DFT results

Crystal & System & Method & Remark & Result \\
\hline
isolated slab with 3 metal-atom layers built from bulk ferroelectric Pca21 HfO$_{2}$ in the (011) orientation & polar axis ∥ c, adsorbate-free, P+ and P− faces refer to the as-cut slab & one-shot HSE06 on r²SCAN+rVV10 orbitals and geometries & not checked against measurements; the film left that phase as it relaxed, and what it became depends on the search & surface excess energy per unit area relative to the parent crystal, averaged over both sides 1.410 J/m²; relative energy with the bulk monoclinic (P21/c) phase set to zero 1161.6 meV per cation \\
a free-standing (101) film of 8 cation layers cut from polar orthorhombic (Pca21) Hf0.5Zr0.5O2 & polar axis c, Hf and Zr in alternate planes, with 3 × (O replaced by NH) on each face per 37 Å² cell & r²SCAN on r²SCAN+rVV10 geometries & not checked against measurements; includes the effect of the field from its faces' net charge; it may have no barrier to the lower form; only metastable & area-normalized excess energy ΔE/2A (average of both faces, relative to the crystal and free NH$_{3}$ and H$_{2}$O at 0 K) 3.490 J/m²; energy measured from bulk monoclinic (P21/c) and reservoirs of free NH$_{3}$ and H$_{2}$O at 0 K 1056.8 meV per cation; energy of reaction of the bare film with NH$_{3}$ to release H$_{2}$O, per O replaced by NH (exothermic if negative) 1.179 eV \\
a free-standing (001) film of 6 cation layers cut from polar orthorhombic (Pca21) ZrO2 & polar axis c, with 2 × (O replaced by 2 F) on each face per 27 Å² cell, faces named by its polarization as cut & r²SCAN on r²SCAN+rVV10 geometries & not checked against measurements; the film left that phase as it relaxed, and what it became depends on the search & area-normalized excess energy ΔE/2A (average of both faces, relative to the crystal and free HF and H$_{2}$O at 0 K) -1.590 J/m²; energy measured from bulk monoclinic (P21/c) and reservoirs of free HF and H$_{2}$O at 0 K -391.6 meV per cation; vacuum level difference between the polar faces (positive minus negative) 0.00 eV \\